DFT results

At the r2SCAN level, Ba3SiSe5 [I4/mcm, no. 140] shows a density of 5.046 g/cm³, a mean distance to the nearest neighbour of 2.733 Å, a lattice constant a of 8.800 Å, a lattice constant c of 14.19 Å and a mean distance from the Se site to its first shell of neighbours of 2.929 Å. Experimentally, Ba3SiSe5 (orthorhombic, Pnma) has a density of 5.035 g/cm³ (calculated from X-ray cell).
According to r2SCAN, Na2AcYTeS3 [Pm, no. 6] has a density of 4.481 g/cm³, a mean distance to the nearest neighbour of 2.859 Å, a lattice constant a of 7.276 Å, a lattice constant b of 4.269 Å, a lattice constant c of 7.554 Å and a β of the conventional cell of 112.3 °.